Calculated properties

CuAlTe<sub>2</sub> (Pmc2<sub>1</sub>) | HSE | computed E<sub>g</sub>^dir 1.71 eV; vs expt.: CuAlTe2 (I-42d): band gap = 2.06 eV (approximate)
Li<sub>3</sub>VS<sub>4</sub> (P-43m) | HSE | computed E<sub>g</sub>^dir 3.26 eV
CuZn<sub>2</sub>AlS<sub>4</sub> (Pnma) | B3LYP | computed E<sub>g</sub>^dir 3.20 eV | theoretical density 3.53 g/cm^3
NaYCdF<sub>6</sub> (Imm2) | HSE | computed E<sub>g</sub>^dir 7.09 eV
CaMgF4 (I41/a) | r²SCAN | computed E<sub>g</sub>^dir 7.98 eV
YBiO<sub>2</sub>Br<sub>2</sub> (P2<sub>1</sub>/m) | HSE | computed E<sub>g</sub>^dir 4.67 eV
γ-CuI (F-43m) | HSE | computed E<sub>g</sub>^dir 2.72 eV; vs expt.: band gap = 3.1 eV (approximate value)
Ba<sub>2</sub>CeO<sub>4</sub> (Pbam) | HSE | computed E<sub>g</sub>^dir 4.26 eV
CoAsS (Pmn2<sub>1</sub>) | HSE | computed E<sub>g</sub>^dir 1.77 eV
HgSnF<sub>6</sub> (R-3) | HSE | computed E<sub>g</sub>^dir 4.51 eV
NbSBr (Imm2) | HSE | computed E<sub>g</sub>^dir 0.90 eV
CsRbF<sub>2</sub> (P4/mmm) | BEEF-vdW | computed E<sub>g</sub>^dir 5.22 eV
Rb2CuRhCl6 (P-3m1) | HSE | computed E<sub>g</sub>^dir 1.81 eV
TaReO<sub>6</sub> (C2/m) | r2SCAN+rVV10 | computed E<sub>g</sub>^dir 0.93 eV
Ba<sub>2</sub>MgTeO<sub>6</sub> (Fm-3m) | HSE | computed E<sub>g</sub>^dir 4.02 eV
thenardite-type Ag<sub>2</sub>SO<sub>4</sub> | HSE | computed E<sub>g</sub>^dir 3.30 eV
antifluorite K<sub>2</sub>Se | HSE | computed E<sub>g</sub>^dir 3.20 eV
TiS<sub>2</sub>Cl<sub>2</sub> (C2/m) | HSE06+D3 | computed E<sub>g</sub>^dir 1.92 eV | theoretical density 2.99 g/cm^3 | decomposition energy (negative if stable) 22 meV/atom
BeZnPoTe (Pmn2<sub>1</sub>) | HSE | computed E<sub>g</sub>^dir 1.95 eV
Rb<sub>7</sub>GdO<sub>5</sub> (P1) | r²SCAN | computed E<sub>g</sub>^dir 1.87 eV
InSb2O4Cl (P4/mmm) | HSE | computed E<sub>g</sub>^dir 2.67 eV
Rb<sub>4</sub>HfO<sub>4</sub> (P-42<sub>1</sub>c) | HSE | computed E<sub>g</sub>^dir 4.48 eV
UTiO<sub>5</sub> (P222<sub>1</sub>) | HSE | computed E<sub>g</sub>^dir 2.38 eV
Ba<sub>5</sub>Cd<sub>4</sub>Zn<sub>6</sub>O<sub>15</sub> (Immm) | HSE | computed E<sub>g</sub>^dir 2.69 eV